{"compound": "As2 Ba1 Ca1 Li2", "space_group": "P-3m1", "method": "PBE0", "calculated band gap [eV]": 1.88}